Computed values

Within r²SCAN molecular dynamics, the recoil ejection of Sn from the surface of bare SnO2(110) (rutile) (kick along the outward normal to the Sn atom, which has 5 Sn-O bonds to the surface and lies 1.59 Å below the highest atom, 1.29 nm² cell at 0 K, one trajectory after a recoil of 16.08 eV) is found to have a restoring force on the tin atom at t = 10.17 fs of 4.03 eV/Å, a restoring force on the tin atom at t = 21.6 fs of 2.67 eV/Å, a restoring force on the tin atom at t = 33.82 fs of 3.19 eV/Å, a restoring force on the tin atom at t = 44.66 fs of 3.05 eV/Å, a restoring force on the tin atom at t = 58.66 fs of 4.14 eV/Å and a restoring force on the tin atom at t = 71.81 fs of 4.11 eV/Å.